{"formula": "gaseous Hf(NMe2)(NEtMe)", "case": "name: (dimethylamido)(ethylmethylamido)hafnium", "xc": "ωB97M-V//ωB97X-D3(BJ)", "remark": "not checked against measurements", "adiabatic electron affinity [eV]": 0.01}
{"formula": "gaseous Ge(CH2Ph)Cl2", "case": "name: (benzyl)dichlorogermanium", "xc": "ωB97M-V//ωB97X-D3(BJ)", "remark": "not checked against measurements", "adiabatic electron affinity [eV]": 3.12}
{"formula": "gaseous MoO2Cl(NMe3)", "case": "name: chlorodioxo(trimethylamine)molybdenum", "xc": "ωB97M-V//ωB97X-D3(BJ)", "remark": "not checked against measurements; a ground state's spin is unsure", "adiabatic electron affinity [eV]": 1.18}
{"formula": "gaseous SnH3Ph", "case": "name: trihydrido(phenyl)tin", "xc": "CCSD(T)//ωB97X-D3(BJ)", "remark": "not checked against measurements; the ion is at best metastable", "adiabatic electron affinity [eV]": -0.30, "anion vertical detachment energy [eV]": 1.15}
{"formula": "gaseous GaH3(NH3)", "case": "name: amminetrihydridogallium", "xc": "ωB97M-V//ωB97X-D3(BJ)", "remark": "not checked against measurements; the ion is at best metastable; a dipole-bound anion wouldn't show in this basis", "adiabatic electron affinity (the anion is in loosely held pieces) [eV]": -0.34}
{"formula": "gaseous SiMe(OiPr)", "case": "name: isopropoxo(methyl)silicon", "xc": "ωB97M-V//ωB97X-D3(BJ)", "remark": "not checked against measurements", "adiabatic electron affinity [eV]": 0.00}
{"formula": "gaseous Mo(iPrCp)H2", "case": "name: dihydrido(isopropylcyclopentadienyl)molybdenum", "xc": "PBE0-D3(BJ)//ωB97X-D3(BJ)", "remark": "not checked against measurements; a ground state's spin is unsure", "adiabatic electron affinity [eV]": 1.05, "anion vertical detachment energy [eV]": 1.23}
{"formula": "gaseous IrOI", "case": "name: iodooxoiridium", "xc": "B2GP-PLYP-D3(BJ)//ωB97X-D3(BJ)", "remark": "not checked against measurements; a ground state's spin is unsure; spin-contaminated", "adiabatic electron affinity [eV]": 2.62}
{"formula": "gaseous ZnEt(NEt2)", "case": "name: (diethylamido)(ethyl)zinc", "xc": "ωB97M-V//ωB97X-D3(BJ)", "remark": "not checked against measurements; the ion is at best metastable", "adiabatic electron affinity [eV]": -0.41, "anion vertical detachment energy [eV]": 0.63}
{"formula": "gaseous RuCpMe", "case": "name: (cyclopentadienyl)(methyl)ruthenium", "xc": "CCSD(T)//ωB97X-D3(BJ)", "remark": "not checked against measurements; a ground state's spin is unsure", "adiabatic electron affinity [eV]": 0.36, "anion vertical detachment energy [eV]": 0.58}
{"formula": "gaseous TeS", "case": "name: tellurium monosulfide", "xc": "CCSD(T)//ωB97X-D3(BJ)", "adiabatic electron affinity [eV]": 2.01}
{"formula": "gaseous ZrClBr2", "case": "name: dibromochlorozirconium", "xc": "PBE0-D3(BJ)//ωB97X-D3(BJ)", "remark": "not checked against measurements; a ground state's spin is unsure", "adiabatic electron affinity [eV]": 1.48, "anion vertical detachment energy [eV]": 1.77}